First-principles data

We ran r2SCAN on a-SiO<sub>2</sub>/(Ba,Zr)O<sub>x</sub>/a-HfO<sub>2</sub> (Ba:Zr = 50:50 in the interlayer) (remark: a learned potential made the glass) and found that its threshold shift is -0.871 V, its added thickness is 2.87 Å and its energy per cation from its crystalline oxide is -0.715 eV. We ran r2SCAN on amorphous SiO2/HfO2 with an oxide layer of 75% Ti and 25% Nb (remark: a learned potential made the glass) and found that its threshold shift is -0.107 V, its added thickness is 2.70 Å and its energy per cation from its crystalline oxide is 0.129 eV. We ran r2SCAN on a-SiO<sub>2</sub>/(Al,Ta)O<sub>x</sub>/a-HfO<sub>2</sub> (Al:Ta = 50:50 in the interlayer) (remark: a learned potential made the glass) and found that its threshold shift is 0.101 V, its added thickness is 2.63 Å and its energy per cation from its crystalline oxide is 0.337 eV. When a-SiO<sub>2</sub>/(Ba,Te)O<sub>x</sub>/a-HfO<sub>2</sub> (Ba:Te = 75:25 in the interlayer) is calculated with r2SCAN (remark: a learned potential made the glass), the threshold shift is -1.06 V, the added thickness is 3.23 Å and the energy per cation from its crystalline oxide is -1.33 eV. We ran r2SCAN on a-SiO<sub>2</sub>/(La,Ta)O<sub>x</sub>/a-HfO<sub>2</sub> (La:Ta = 75:25 in the interlayer) (remark: a learned potential made the glass) and found that its threshold shift is -0.519 V, its added thickness is 3.04 Å and its energy per cation from its crystalline oxide is -0.442 eV. We ran r2SCAN on a-SiO<sub>2</sub>/(Tb,Te)O<sub>x</sub>/a-HfO<sub>2</sub> (Tb:Te = 75:25 in the interlayer) (remark: a learned potential made the glass) and found that its threshold shift is -0.361 V, its added thickness is 2.83 Å and its energy per cation from its crystalline oxide is -0.205 eV. We ran r2SCAN on a-SiO<sub>2</sub>/(Ge,Ho)O<sub>x</sub>/a-HfO<sub>2</sub> (Ge:Ho = 75:25 in the interlayer) (remark: a learned potential made the glass) and found that its threshold shift is -0.146 V, its added thickness is 2.62 Å and its energy per cation from its crystalline oxide is 0.263 eV. When a-SiO<sub>2</sub>/(Zr,Cs)O<sub>x</sub>/a-HfO<sub>2</sub> (Zr:Cs = 75:25 in the interlayer) is calculated with r2SCAN (remark: a learned potential made the glass), the threshold shift is -0.694 V, the added thickness is 3.00 Å and the energy per cation from its crystalline oxide is -0.347 eV. We ran r2SCAN on a-SiO<sub>2</sub>/(La,Ga)O<sub>x</sub>/a-HfO<sub>2</sub> (La:Ga = 75:25 in the interlayer) (remark: a learned potential made the glass) and found that its threshold shift is -0.557 V, its added thickness is 2.72 Å and its energy per cation from its crystalline oxide is -0.411 eV. When a-SiO<sub>2</sub>/(B,Mg)O<sub>x</sub>/a-HfO<sub>2</sub> (B:Mg = 75:25 in the interlayer) is calculated with r2SCAN (remark: a learned potential made the glass), the threshold shift is -0.362 V, the added thickness is 1.99 Å and the energy per cation from its crystalline oxide is 0.088 eV. When a-SiO<sub>2</sub>/(Ga,Ho)O<sub>x</sub>/a-HfO<sub>2</sub> (Ga:Ho = 75:25 in the interlayer) is calculated with r2SCAN (remark: a learned potential made the glass), the threshold shift is 0.002 V, the added thickness is 2.18 Å and the energy per cation from its crystalline oxide is 0.209 eV. When amorphous SiO2/HfO2 with an oxide layer of 50% Al and 50% La is calculated with r2SCAN (remark: a learned potential made the glass), the threshold shift is -0.405 V, the added thickness is 2.48 Å and the energy per cation from its crystalline oxide is -0.115 eV. When a-SiO<sub>2</sub>/(Sr,Zr)O<sub>x</sub>/a-HfO<sub>2</sub> (Sr:Zr = 50:50 in the interlayer) is calculated with r2SCAN (remark: a learned potential made the glass), the threshold shift is -0.602 V, the added thickness is 2.55 Å and the energy per cation from its crystalline oxide is -0.470 eV. When a-SiO<sub>2</sub>/(Ga,Sc)O<sub>x</sub>/a-HfO<sub>2</sub> (Ga:Sc = 75:25 in the interlayer) is calculated with r2SCAN (remark: a learned potential made the glass), the threshold shift is 0.043 V, the added thickness is 2.08 Å and the energy per cation from its crystalline oxide is 0.265 eV. We ran r2SCAN on a-SiO<sub>2</sub>/(Sr,Be)O<sub>x</sub>/a-HfO<sub>2</sub> (Sr:Be = 75:25 in the interlayer) (remark: a learned potential made the glass) and found that its threshold shift is -0.960 V, its added thickness is 2.13 Å and its energy per cation from its crystalline oxide is -0.859 eV. We ran r2SCAN on amorphous SiO2/HfO2 with an oxide layer of 75% Be and 25% Ce (remark: a learned potential made the glass) and found that its threshold shift is -0.100 V, its added thickness is 1.58 Å and its energy per cation from its crystalline oxide is 0.473 eV.